DFT results

Formula	Symmetry	System	Functional	Work function Φ [eV]
Zr2HfAl4C6(10-11) surface	R-3m, #166	8.6 Å film	hybrid DFT (HSE06)	4.15
μ-phase Ni6Ta7(10-11) surface	-	4.2 Å film	hybrid DFT (HSE06)	4.28